Computed values

OFR2 gives Ta5Se2 (space group No. 139) (remark: doubtful: it includes the strain energy of another functional's geometry) an enthalpy of formation of -0.4 eV atom⁻¹.
HSE06 predicts that the (100) surface of CrPd4Au4 (space group I4/mmm) (8.4 Å film) (remark: not the ground state) has a work function φ of 4.8 eV.
PBEsol predicts that Cu on the Au site in Ba2Pd4AuGe3 (space group No. 115) (substituted fraction x = 1/4) has a substitution energy of 0.4 eV.
PBEsol predicts that Pb3SnSe2Te2 (space group Cm) (remark: doubtful: the gap is so narrow that the bands may be inverted) has an electron effective mass m* of 0.10 mₑ.
SevenNet-0 (machine-learned potential) predicts that SrHN (space group No. 63) has an enthalpy of formation of -0.7 eV atom⁻¹.
r2SCAN+D4 predicts that the (100) surface of MgLa2 (space group Cmcm) (3.8 Å film) (remark: doubtful) has a DOS near E_F (about ±0.2 eV) of 1.453 states/eV per atom.
PBEsol predicts that a (010) slab of Sc2Ge2Te5 (space group No. 8) (d_slab = 11.7 Å) has an E_surf of 0.3 J m-2.
HSE03 gives In7As5Sb2 (space group C2/m) a DOS near E_F (about ±0.4 eV) of 0.470 states/eV per atom.
HISS predicts that Si on the Al site (next to 6 Cu) in TiCu7Al5 (space group No. 5) (substituted fraction x = 1/10) has a DOS near E_F (about ±0.4 eV) of 0.236 states/eV per atom.
PET-OMat-S (machine-learned potential) predicts that the (001) surface of Li2CuSn2 (space group I41/amd) (9.6 Å film) has an E_surf of 0.8 J m-2.
HSEsol gives a (11-20) slab of LuTlS2 (space group No. 166) (d_slab = 7.7 Å) an E_vac − E_VBM of 5.3 eV.
r2SCAN predicts that a (110) slab of Ti3RhPt2 (space group No. 123) (d_slab = 8.0 Å) has an average nearest-neighbor distance ⟨d_NN⟩ of 2.640 Å, a height difference between the highest and lowest nuclei in the film of 6.533 Å and a smallest interatomic separation of 2.483 Å.
BLYP predicts that a neutral Si-on-Se antisite in a sheet of Si2Se (periodic cell with 24 atoms) has a conduction band minimum below the vacuum level of 4.3 eV.
r2SCAN+SOC predicts that the (11-20) surface of HfTa2NbN4 (space group P3m1) (7.5 Å film) (remark: doubtful: it includes the strain energy of another functional's geometry) has an E_surf of 2.7 J m-2.
PBEsol gives a (100)-oriented film of MnAl3 (approximately 9 Å thick, with Zn on the outermost Al sites) a work function φ of 4.1 eV.
r2SCAN gives a neutral V-on-Ti antisite (site 2 of 3) in Ti3VSi2Ge2 (space group Pmmm) (32-atom cell) an average outward displacement of the defect's nearest neighbors of -0.033 Å and a maximum host-atom displacement of 0.043 Å.
PBEsol predicts that Ge substituting for Cu in CuAlTe2 (space group I-42d) (1 in 8) has a substitution energy of 2.4 eV.
PBEsol predicts that a (010) slab of VMo3 (space group No. 71) (d_slab = 4.4 Å) has a computed band gap of 0.0 eV.
r2SCAN gives a (100) slab of Mg2Cd3Te5 (space group No. 119) (d_slab = 9.2 Å) a conduction band minimum below the vacuum level of 3.5 eV.
r2SCAN gives Hf2ZrTi3N6 (space group No. 156) a lattice constant a of 3.052 Å and a length of lattice vector c of 15.87 Å.
HSE06 predicts that KIBr2 (space group No. 166) has a volume per atom of 50 Å3/atom.
HISS predicts that LiFeAl2O6 (space group No. 12) (remark: not the ground state) has a maximum spin magnetic moment on a single atom of 2.959 Bohr magnetons.
HSE06 predicts that neutral interstitial Ca in CaFeB (space group No. 129) (periodic cell with 24 atoms) has a DOS near E_F (about ±0.4 eV) of 0.338 states/eV per atom, a spin polarization ratio near the Fermi energy of 0.53 %, a net magnetic moment of the simulation cell (spin only) of 9.159 Bohr magnetons and a maximum spin magnetic moment on a single atom of 1.435 Bohr magnetons.
r2SCAN gives Co on the Ni site (6-fold site) in Ni2AgAl3 (space group No. 156) (substituted fraction x = 1/8) a DOS near E_F (about ±0.4 eV) of 0.508 states/eV per atom.